compound & symmetry & theory & energy above hull [meV/atom] & cohesive energy [eV/atom] & density [g/cm³] \\
\hline
triclinic C$_{32}$H$_{28}$N$_{2}$S$_{4}$ & P-1, #2 & r²SCAN+rVV10 & 180 & 5.04 & 1.42 \\